Calculations on tetragonal CsAgCdTe2 (No. 119) with PET-OMat-S+D3(BJ) (machine-learned potential) yield a shear modulus (Hill average) of 7.90 GPa, a Young's modulus (Hill average) of 21.33 GPa, an elastic constant C11 of 48.16 GPa, an elastic constant C12 of 14.25 GPa, an elastic constant C13 of 15.10 GPa and an elastic constant C33 of 31.19 GPa. Calculations on rhombohedral Pb5SSeTe3 (No. 160) with hybrid DFT (HSE06) (remark: without LO-TO splitting) yield a highest zone-center phonon frequency of 216 cm⁻¹. With PET-OMat-S+D3(BJ) (machine-learned potential), we obtain for Cd3ZnSTe3 (R3m) (+1.5% biaxial strain in the (11-20) plane) a lowest optical phonon at the zone centre (negative if imaginary) of 21.91 cm⁻¹. Calculations on rhombohedral Au2ZnSb (No. 160) with hybrid DFT (HSE06) yield a formation energy of -0.04 eV per atom.